Simulation summary

the study of adsorption in HSE06 (starting from r²SCAN's structures) gives the (100) facet of Cu2N3Ni10Zn4 (I4/mmm) an Ead of N using HSE06 of -0.56 eV, an Ead of O using HSE06 of 0.56 eV and a nitrogen adsorption energy minus oxygen adsorption energy with the HSE06 hybrid functional of -1.12 eV.